Computed values

- film of cubic IrSb$_{3}$(110) on trigonal CaZn$_{2}$P$_{2}$(10$\bar{1}$1): r2SCAN+rVV10 shortest distance across 2.29 Å